An ordered monolayer of the alcohol C18H38O (R-OH → RO* + H*, R = octadecyl, H* on a surface anion) on bare rutile SnO2(110) (2.33 molecules per nm², 1 per cell) was studied in rev-vdW-DF2 (remark: this kind of calculation missed its lab check; sensitive to the slab's thickness), where its film thickness from the topmost atom of the uncoated substrate to the topmost atom of the monolayer, ignoring hydrogen equals 10.0 Å.